DFT results

According to r2SCAN, an N dangling bond plus added H (two Si back-bonds) near the Si3N4/Al0.25Ga0.75N polar-face interfaces (Al0.25Ga0.75N(0001) metal face/a-Si3N4 interface 1, 2.8 Å into the Si3N4) (remark: one site in one model; a lower structure may be missing; not checked against measurements) has an E_B for H relative to H_i 5.7 Å into a-Si3N4 (E_F at Al0.25Ga0.75N midgap, E_B > 0 bound) of 1.87 eV.